Calculated properties

Sc4InAl in P-6m2 was studied in HSE12 (remark: without LO-TO splitting), where its maximum zone-center phonon frequency (no LO-TO splitting) equals 284 1/cm.